Simulation summary

Na2S (P63mc) was studied in r2SCAN+rVV10, where its density equals 2.05 g/cm³, its energy above competing phases equals 78 meV/atom and its cohesive energy equals 2.97 eV/atom. Experiment gives Na2S (Fm-3m) a density of 1.85 g/cm³ (288 to 298 K) and a cohesive energy of 208 kcal/mol (298 K).
PON (Ima2) was studied in HSE06, where its theoretical least direct gap equals 7.44 eV and its density equals 2.53 g/cm³.
PbSnTe4 (P3m1) (compare: mixture) was studied in LDA against the same mixture, where its energy in LDA above the mixture of its competing phases equals 97 meV per atom.
Within r2SCAN+rVV10, cubic InP (F-43m) is found to have a density of 4.75 g/cm³, an energy above competing phases of -251 meV/atom and a cohesive energy of 3.45 eV/atom. Experiment gives it a density of 4.78 g/cm³ (zincblende) and a cohesive energy of 158.6 kcal/mol, or 3.439 eV per atom.
LiZnI5 (P1) was studied in r2SCAN, where its density equals 4.24 g/cm³ and its cohesive energy equals 2.01 eV/atom.
Within r2SCAN, chalcopyrite As2CdSi is found to have a mean electron mass of 0.09 electron masses.
Within r2SCAN, from the optical spectrum, OTl4 (P-3m1) (wavelength: 633, thickness: 10) is found to have a plasma energy of the free electrons of 5.55 eV.
CaClI (P213) was studied in r2SCAN, where its energy above competing phases equals 34 meV/atom.
Within r2SCAN, CHPO (Pmn21) is found to have a volume of 9.2 Å³ per atom.
Within r2SCAN+rVV10, 2H-S2W is found to have a static permittivity of 10.7.
Cd5HgLi2Mg2 (P21/m) was studied in r2SCAN, where its energy of formation equals -0.20 eV per atom.
Within anisotropic Eliashberg theory in PBEsol, with spin-orbit coupling, ReTc2Ti (Fm-3m) is found to have a superconducting temperature by anisotropic Eliashberg theory, with spin-orbit coupling of 8.9 K.
Within r2SCAN+D4, ClGe2 (P-3m1) is found to have a density-of-states mass of the electrons of 0.43 mₑ, an electrons' least distance to the next band, among the states near their edge of 0.21 eV, an electron mass in the lightest direction of 0.08 mₑ, an electrons' distance to the next band at their edge of 0.21 eV, a density-of-states mass of the holes of 1.25 mₑ and a holes' least distance to the next band, among the states near their edge of 0.00 eV.
Within r2SCAN, C3N6Sc2 (P63/mcm) is found to have an energy of formation of -0.83 eV per atom.
YTcC2 (Amm2) was studied in a learned potential, which relaxed it where DFT didn't, where its volume, as a learned potential alone relaxes it equals 13.22 Å³ per atom, its formation energy, as a learned potential alone relaxes it equals -0.165 eV per atom and its energy above rivals, as a learned potential alone relaxes it equals 198 meV per atom.
CCuLiN2 (Pccm) was studied in HSE06, where its theoretical least direct gap equals 3.76 eV.